Simulation summary

Q: What does r²SCAN+rVV10 give for the Cs2Se5Si2(010) surface [#15]?
A: The surface energy per unit area is 0.2 J/m^2.

Q: What does r2SCAN give for BeO3Sr2 [#15]?
A: The average volume per atom is 15 Å3/atom.

Q: What does r2SCAN give for Mg2GaPN4 [Pmn21]?
A: The me* is 0.33 m0.

Q: What does r2SCAN give for the (110) surface of MnGe [P213]?
A: The surface energy per unit area is 0.9 J/m^2.

Task: estimate the HSE06 result for AuGaS5Zn3 [#1].
Answer: computed band gap 2.5 eV

Task: estimate the HSEsol result for Al16Pb7SrTe32 [#97].
Answer: net spin moment 0.0 μB per atom

Q: What does r2SCAN give for Fe6GeV [#123] (remark: 40% if the elements aren't told apart)?
A: The percentage of total facet area from the dominant form in the equilibrium morphology is 21 %.

Q: What does HSE06 give for ordered K0.75Na0.25H [#221]?
A: The computed direct gap Eg^dir is 3.25 eV.

Q: What does r2SCAN give for GaO3Sc [#185]?
A: The surface V_O formation energy is 3.94 eV.

Q: What does r2SCAN give for the (01-12) surface of MnCo3Ge2 [P-3m1]?
A: The surface energy per unit area is 1.6 J/m^2.

Task: estimate the r2SCAN result for the FePt2Ta(111) surface [#139].
Answer: workfunction 4.7 eV

Task: estimate the r2SCAN result for PtSc4Te [#62].
Answer: theoretical density 6.36 g/cm3, energy relative to competing phases 10 meV per atom, atomisation energy per atom 4.99 eV/atom and electronic DOS g(EF) 0.74 per eV per atom

Q: What does HSE06 give for wurtzite-stannite CdCu2Se4Si?
A: The average volume per atom is 23 Å3/atom.

Q: What does r2SCAN give for a carbon interstitial in orthorhombic beryllium silicon nitride?
A: The volume occupied by a single inserted C atom is 11.9 Å^3 and the change in total cell magnetisation on addition of one carbon atom is 0.00 μ_B.

Task: estimate the LDA result for Au2Cd3K [#12].
Answer: compression modulus 42 GPa

Q: What does r²SCAN+rVV10 give for the neutral selenium vacancy in stannite Ag2CdGeSe4?
A: The total magnetic moment difference (cell with one vacancy minus perfect cell) is 0.00 μ_B.

Q: What does r²SCAN+rVV10 give for ErNaP2S6 [#163]?
A: The shear modulus G is 16 GPa and the modulus of elasticity is 40 GPa.

Q: What does r²SCAN+rVV10 give for Ga15Ge4Sb8Te4W [#8]?
A: The average volume per atom is 27 Å3/atom.

Q: What does r²SCAN+rVV10 give for BaSr2Y2Cu2PtO10 [Cm]?
A: The theoretical density is 6.60 g/cm3, the energy relative to competing phases is 13 meV per atom and the atomisation energy per atom is 5.66 eV/atom.

Q: What does r2SCAN give for Mg5Ta3N8 [R-3m]?
A: The elongation of the equilibrium crystal habit is 1.01, the ECS flatness is 1, the percentage of total facet area from the dominant form in the equilibrium morphology is 100 %, the average surface energy of the equilibrium crystal shape is 1.28 J/m^2, the formation energy ΔEf for a 5 nm crystallite is -1.174 eV/atom and the sphericity of the Wulff shape is 0.81.

Q: What does r²SCANh give for Co5HgO42Si12Sr12 [#1]?
A: The computed band gap is 3.2 eV.

Task: estimate the r2SCAN result for Fe3HfO8 [#71].
Answer: shear modulus G 72 GPa and modulus of elasticity 188 GPa

Q: What does r²SCANh give for ordered Ga0.75Al0.25Nb3O9 [#8]?
A: The net spin moment is 0.0 μB per atom.

Task: estimate the r2SCAN result for Rb3Au3In [C2/m].
Answer: compression modulus 22 GPa

Q: What does r2SCAN give for Al2B8Ba4Br3NaO18 [#102]?
A: The theoretical density is 4.01 g/cm3, the energy relative to competing phases is -14 meV per atom and the atomisation energy per atom is 6.23 eV/atom.

Q: What does r²SCAN+U give for sigma-nickel diphosphate [#14]?
A: The E_form is -2.1 eV/atom.

Task: estimate the an optimally tuned hybrid (PBE-based) result for Bi2Mg4O9 [#165].
Answer: optimally tuned αSR 25.1 % and Wannier function spread (tuning orbital) 0.95 Å²

Q: What does r2SCAN give for Lu8NiGe3O20 [P1]?
A: The theoretical density is 7.79 g/cm3, the energy relative to competing phases is 74 meV per atom and the atomisation energy per atom is 6.35 eV/atom.

Task: estimate the r2SCAN result for BiCuS [#62].
Answer: compression modulus 51 GPa

Task: estimate the r²SCAN+D4 result for Bi7CdGe8Te20 [#156].
Answer: theoretical density 7.02 g/cm3, energy relative to competing phases 60 meV per atom and electronic DOS g(EF) 0.37 per eV per atom

Task: estimate the r2SCAN result for LuN3Zn3 [#194].
Answer: E_form -0.6 eV/atom

Q: What does r2SCAN give for interstitial N in Mg17GaAl11 [Cm]?
A: The single-atom nitrogen binding energy in the host is 1.14 eV, the volume occupied by a single inserted N atom is 4.3 Å^3 and the change in total cell magnetisation on addition of one nitrogen atom is 0.00 μ_B.